At the N12-SX level, the (110) Cd2 O1 Te1 surface (I4̄2d) (8.2 Å film) (remark: doubtful: this k-mesh is coarse for a metal) shows a VBM depth below vacuum of 5.49 eV.
At the SOGGA level, a 2D slab of O3 Sn2 (R3̄) (1 layer) shows a VBM depth below vacuum of 5.48 eV.
At the DFT-r2SCAN level, the (11-20) surface of Cd2Zn3S3Se2 (R3m) (4.0 Å film) shows a VBM depth below vacuum of 6.21 eV.
At the DFT-HSE06 level, a neutral selenium antisite on the sulfur site (SeS) (site 2 of 4) in a sheet of ordered HfS₁.₆Se₀.₄ (30-atom cell) shows a VBM depth below vacuum of 6.67 eV.
At the DFT-PBEsol level, the (010) Se3 Tl2 Zr1 surface (P2₁/m) (8.0 Å film) shows a VBM depth below vacuum of 5.35 eV.
According to DFT-HSE06, a film, in (100) orientation, of Ba1 Ni1 O2 (about 14 Å thick) has a VBM depth below vacuum of 4.46 eV.
At the DFT-r2SCAN level, the (100) Ca2 Mg1 Se3 surface (Immm) (8.1 Å film) shows a VBM depth below vacuum of 4.82 eV.
At the TM level, a neutral sulfur-site vacancy (VS) (site 1 of 3) in a sheet of Hf2 Pt1 S3 Se3 (27-atom cell) shows a VBM depth below vacuum of 5.79 eV.
According to DFT (LDA), the (010) surface of GeSi5 (P21/m) (3.9 Å film, hydrogen-capped) has a VBM depth below vacuum of 5.17 eV.
According to DFT-HSE06, the (11-20) surface of ZnInAsTe (R3m) (8.6 Å film) has a VBM depth below vacuum of 5.52 eV.
At the DFT-PBEsol level, the (100) Au1 Rb1 S2 Se1 surface (C2/c) (12.1 Å film) (remark: doubtful: the cells may differ in a second way, such as a distortion that only some of them made, so their differences needn't come from the stated change) shows a VBM depth below vacuum of 4.80 eV.
According to HLE17, the (010) Au1 Bi1 Ca1 Se3 surface (P2₁/m) (6.0 Å film) has a VBM depth below vacuum of 6.16 eV.
According to r2SCAN+D3(BJ), a 2D slab of ordered MoSe₁.₇₅S₀.₂₅ (R3m) (2 layers) (remark: doubtful) has a VBM depth below vacuum of 5.21 eV.
According to DFT-PBEsol, the (010) Cl6 La1 Rb3 surface (C2/m) (8.0 Å film) has a VBM depth below vacuum of 6.67 eV.
According to mBEEF, the (100) Bi2 Cs1 Rb1 S4 surface (C2) (7.8 Å film) has a VBM depth below vacuum of 4.53 eV.
According to DFT-PBEsol, the (001) clinopyroxene SrCoGe₂O₆ surface (5.3 Å film) has a VBM depth below vacuum of 4.82 eV.
According to DFT-HSE06, the (010) C4 Si3 Ti1 surface (Cm) (7.8 Å film) has a VBM depth below vacuum of 5.29 eV.
According to DFT-PBEsol, Al substituting for Si in a sheet of SiP (1 in 32) (remark: doubtful) has a VBM depth below vacuum of 5.85 eV.
According to HSE06+D3, a 2D slab of Cl6 Hf1 Li2 (R3̄) (2 layers) has a VBM depth below vacuum of 9.11 eV.
According to DFT (LDA), the (010) Al1 As4 B1 Ga2 surface (Cm) (5.7 Å film) has a VBM depth below vacuum of 5.21 eV.
According to HSEsol, a 2D slab of S4 Te1 Zr1 has a VBM depth below vacuum of 6.48 eV.
At the r2SCAN+D3(BJ)-ATM+SOC level, the (010) Cd3 S2 Te1 surface (Imm2) (6.4 Å film) shows a VBM depth below vacuum of 5.32 eV.
At the DFT-HSE06 level, the (110) Al1 Cl6 Fr2 K1 surface (Fm3̄m) (7.5 Å film) shows a VBM depth below vacuum of 7.09 eV.
At the DFT-HSE06 level, the (010) Pb1 S2 surface (Pnnm) (10.5 Å film) shows a VBM depth below vacuum of 4.57 eV.